First-principles data

Formula & Symmetry & System & Theory & Result \\
\hline
ordered Zr$_{0.5}$Ti$_{0.5}$Se$_{2}$ & C2/m, monoclinic & neutral vacant Se site (next to 2 Ti and 1 Zr), 36-atom supercell, referenced to the pure elements & r2SCAN+D3(BJ) & E$_{form}$ 2.26 eV \\
TiMoC & - & (110) film, about 8 Å thick, with Hf for the outermost Ti & GGA-PBEsol & average nearest-neighbor distance 2.053 Å; vertical distance between the top and bottom atoms 6.294 Å; nearest-neighbour separation between a substitutional atom and the host film 2.117 Å \\
Au-In-Bi compound AuIn$_{8}$Bi$_{2}$ & - & thin (100)-oriented layer, film thickness ~8 Å, plane indexed on the ordered lattice, Ag replacing the outermost In atoms & DFT-LDA & electron work function 4.34 eV \\
Co3Ni2AgAl15 & Cm & - & GGA-PBEsol & ρ 4.494 g/cm3; average nearest-neighbor distance 2.512 Å; unit cell dimension a 4.890 Å; b-axis lattice constant 8.470 Å; unit-cell edge length c 14.49 Å; conventional-cell β 96.53 deg \\